Calculated properties

Task: estimate the r2SCAN + transition-state theory result for interstitial H in amorphous In-Ga-Sn oxide (In:Ga:Sn = 4:1:1) (mean over samples) (remark: a learned potential made the glass; the activation energy is too high, to judge by measurements on In-Ga-Zn oxides).
Answer: activation energy for defect diffusion (charge +1, 100–400 °C) 1.29 eV